{"compound": "Ni(cyclo[CCHCHCHCH]) adsorbed on Al/Ni-terminated NiAl(110) precovered with 3.2 I per nm²", "system": "0.94 nm² cell", "method": "rev-vdW-DF2", "smallest bond length between Ni of the adsorbate and Al of the surface [Å]": 2.36, "shortest nickel-nickel bond from adsorbate to surface [Å]": 2.59, "smallest bond length between C of the adsorbate and Ni of the surface [Å]": 2.13, "smallest bond length between C of the adsorbate and Al of the surface [Å]": 2.16, "Ni–C bond distance in the adsorbate [Å]": 1.88, "r_max(C–C), adsorbate-internal bonds [Å]": 1.48}